DFT results

We ran r2SCAN+rVV10 on adsorbed HCl on a bare monoclinic HfO₂ (001) surface (coverage 0.95 per nm², reacted: split into Cl (on Hf) and H (on O), 1 Cl-H bond opened) (remark: the surface is metastable, as it has a lower form) and found that its shortest bond from adsorbate Cl to surface Hf is 2.41 Å, its shortest bond from adsorbate H to surface O is 0.96 Å and its shortest hydrogen bond (O-H···Cl, from the surface's H to the acceptor) is 2.40 Å.